low-density a-InGaZnO$_4$ (ρ = 4.75 g/cm³), In atom (bonded to 5 O; 3.77 Å from the defect) at an O vacancy (charge +2; the missing O was bonded to 1 In, 1 Ga and 1 Zn; nearest metals In at 2.4 Å, Zn at 2.5 Å, Ga at 3.0 Å, Ga at 3.4 Å and Zn at 3.8 Å) | LAK on r²SCAN geometries (remark: such values missed their lab check, which had only other elements; a learned potential made the glass; includes a lasting rearrangement of the glass) | quadrupole coupling C_Q of ¹¹⁵In: 327 MHz
α-cristobalite SiO$_2$(101) slab with single (Q3) silanols at a coverage of 4.9 nm⁻², C atom (in C9H17HfN2O3; bonded to H, 2 C and Hf) of the adsorbed product of the step O-Hf(C5H5)(NMe2)2* + O3 → O-Hf(NMe2)2(C5H5O3)* (earlier: HfCp(NMe2)3 binds at O-H and loses NMe2 as HNMe2), coverage 0.61 × 10¹⁴ cm⁻² | PBEsol ΔSCF on r²SCAN+rVV10 geometries (remark: not checked against measurements; the product may have lower forms) | core-level C 1s binding-energy shift (relative to C bonded to H, 2 C and Hf in gaseous HfCp(NMe2)3): -0.81 eV